DFT results

Crystal & Space group & System & Method & Power factor S²σ at optimal electron doping at room temperature for a relaxation time of 10 fs [μW/(cm K²)] & Peak thermoelectric power factor (PF) for electrons along the most favorable axis at room temperature with a constant relaxation time of 10 fs [μW/(cm K²)] & Hole m*$_{cond}$ at p = 10²⁰ cm⁻³ and 300 K [m_e] & (S²σ)_max for hole doping (CRTA, τ = 10 fs, T = 300 K) [μW/(cm K²)] & Maximum p-type power factor along the best axis at room temperature (τ = 10 fs) [μW/(cm K²)] \\
\hline
MgHg2Se3 & Imm2 & temperature: 300, doping: 20 & r²SCAN with spin-orbit coupling & 1.0 & 1.1 & 0.83 & 7.9 & 11.4 \\
In2GeS & I-42d & temperature: 300, doping: 20 & r²SCAN with spin-orbit coupling & 0.7 & 0.8 & 1.08 & 25.1 & 29.7 \\